Computed values

[MACE-MPA-0 (machine-learned potential)] ErOH [F4̄3m] (remark: doubtful: the cell is unstable against strain in DFT): bulk modulus = 131 GPa
[optPBE-vdW] Au₂ZnIn₃ [Pn3̄m], fixed Au₂Al₃Zn cell: bulk modulus = 189 GPa
[CHGNet 0.3.0 (machine-learned potential)] BaFeIrO₆ [P312], P = 1.5 GPa: bulk modulus = 67 GPa
[optB88-vdW] KB2SbO6 [R-3]: bulk modulus = 68 GPa
[PET-OMat-S (machine-learned potential)] Ta₇Ge [I4/mmm]: bulk modulus = 176 GPa
[PET-OMat-S (machine-learned potential)] TiCo2PdSi5 [P3m1]: bulk modulus = 150 GPa
[DFT-LDA] CsIrS₂ [P6₃/mmc]: bulk modulus = 86 GPa
[GGA-PBEsol] CoPd₂PtNi₄ [P4/mmm]: bulk modulus = 226 GPa
[r²SCAN] RhNiAl₂ [Fm3̄m]: bulk modulus = 193 GPa
[PET-OMat-S (machine-learned potential)] TaCo₂Pd [Pmmn]: bulk modulus = 206 GPa
[DFT-LDA] CaTiCl₆ [R3̄]: bulk modulus = 36 GPa
[PET-OMat-S (machine-learned potential)] PbAg₂GeS₃Se [P2₁]: bulk modulus = 27 GPa